Calculated properties

Ru at the Σ19 (331)[1$\bar{1}$0] symmetric-tilt GB of fcc Cu, with 0.9 solute atoms per square nanometre / GGA-PBEsol (remark: the same calculation in r2SCAN missed its lab check) / min. E$_{seg}$, E(most stable segregation site) − E(most stable site in bulk Cu) -0.12 eV
N diffusion along the coincidence interface of Cu(111) with β-Si3N4(0001), matched at 9:1 surface cells, rotated by 0°, Si3N4 strained by -0.3% and -0.3% / r²SCAN (remark: this method missed its lab check; an idealized interface) / energy of the segregated solute minus that at its most stable site in bulk Cu -1.94 eV